1. Zr2Ti2GeSi in P4mm, +1% biaxial strain in the (001) plane: r2SCAN lowest optical phonon at the zone centre (negative if imaginary) 129.4 cm⁻¹
2. ordered ZrIn0.5Al0.5 in P4/mmm, no. 123, (100) biaxial strain, ε = -1%: r2SCAN lowest optical phonon at the zone centre (negative if imaginary) 105.5 cm⁻¹
3. Li2TiF6 (lithium hexafluorotitanate) in P-31m, no. 162, sheared by +2.25% between the [0001] and [1-100] axes: PBEsol lowest optical phonon at the zone centre (negative if imaginary) 167.5 cm⁻¹, mean electronic relative permittivity 2.579, long-wavelength refractive index (mean over directions) 1.606
4. Rh2FeTa in P4/mmm, no. 123: HSE06 (remark: doubtful) lowest optical phonon at the zone centre (negative if imaginary) 126.4 cm⁻¹
5. Sr2Y2AgAuSe6 in Amm2: MACE-MPA-0 (machine-learned potential) lowest optical phonon at the zone centre (negative if imaginary) 25.04 cm⁻¹
6. InAl2AsBi2 in P3m1, no. 156, with the lattice vectors of InAl2AsSb2: HSE06 lowest optical phonon at the zone centre (negative if imaginary) 23.05 cm⁻¹
7. B2 TiRu in Pm-3m, +2.25% shear strain between [001] and [110]: PBEsol lowest optical phonon at the zone centre (negative if imaginary) 223.5 cm⁻¹
8. ε-tantalum(III) nitride in P-62m, no. 189, (0001) biaxial strain, ε = -0.8%: HSE06 lowest optical phonon at the zone centre (negative if imaginary) 155.4 cm⁻¹
9. Al2InAsSb2 in P3m1, no. 156: BEEF-vdW lowest optical phonon at the zone centre (negative if imaginary) 36.93 cm⁻¹
10. NiSi2 in Fm-3m, +1.5% biaxial strain in the (110) plane: HISS lowest optical phonon at the zone centre (negative if imaginary) 302.5 cm⁻¹
11. Al2NiAgTi2 in P-6m2, no. 187: EAM (force field) lowest optical phonon at the zone centre (negative if imaginary) -32.24 cm⁻¹
12. InCdBa2 in Fm-3m, no. 225: HSE06 lowest optical phonon at the zone centre (negative if imaginary) 48.01 cm⁻¹